Q: What does r2SCAN meta-GGA give for YRuPd2Ga4 [R-3m, no. 166]?
A: The energy of formation is -0.62 eV per atom.